Within HSE06-D3(BJ)//r2SCAN+rVV10, the etch step (*Si)2(*SiCl)Si• + CCl4(g) → (*Si)2(*SiCl)SiCl + CCl3(g) (the dangling bond taking Cl from CCl4) on Si(100)(2×1) with two Cl atoms per dimer (one on each Si) (lateral cell size: 1.18 nm²) (remark: its k-points omit Γ, so the gap may be too wide) is found to have a calculated E_g of the thin slab before reaction, surface states included of 1.48 eV, a slab HOMO energy vs. vacuum before the reaction step of -6.32 eV, a pre-reaction lowest unoccupied energy level of the slab with respect to vacuum of -4.84 eV, a calculated post-step slab gap (thin slab, incl. surface states, free of gaseous products) of 1.96 eV, a vacuum-referenced energy of the slab's highest occupied state after reaction and desorption of any volatile product of -6.49 eV and a lowest unoccupied energy level of the slab relative to vacuum after the reaction step and removal of any gaseous product of -4.54 eV.
The etch step (*O)2SiF2 + CF2(g) → (*O)SiF2-CF2-*O (CF2 inserting into the Si-O back bond) on amorphous SiO2 with 4.1 × 10¹⁴ F atoms/cm² (starting coordination of one Si at the site: 2 F at 1.56, 1.58 Å + 2 O at 1.60, 1.61 Å, scissile bond 1.61 Å, A_cell = 1.45 nm²) was studied in r2SCAN+rVV10 (remark: one edge is a state of the slab's back; one patch of a glass that a learned potential made; one site of one small amorphous model; the surface is metastable, as it has a lower form), where its calculated E_g of the thin slab before reaction, surface states included equals 6.49 eV, its calculated energy gap E_g of the thin slab with its surface states at the transition state equals 6.17 eV and its calculated bandgap of the thin slab with surface states in the adsorbed-product configuration equals 6.39 eV.
Within HSE06-D3(BJ)//r2SCAN+rVV10, the etch step (*N)2(*NH)Si(OH) + H2O(g) → (*N)2Si(OH)2···*NH2 (H2O adding across the Si-N back bond (to *NH), with a neighbouring group of the surface as the proton's relay) on (0001)-oriented β-Si3N4 covered by OH and NH species at respective areal densities of 6.0 and 6.0 per nm² (lateral cell size: 1.50 nm²) (remark: one edge is a state of the slab's back; the surface is metastable, as it has a lower form) is found to have a calculated E_g of the thin slab before reaction, surface states included of 5.02 eV, a slab HOMO energy vs. vacuum before the reaction step of -7.26 eV, a pre-reaction lowest unoccupied energy level of the slab with respect to vacuum of -2.24 eV, a calculated energy gap E_g of the thin slab with its surface states at the transition state of 4.99 eV and a calculated bandgap of the thin slab with surface states in the adsorbed-product configuration of 5.02 eV.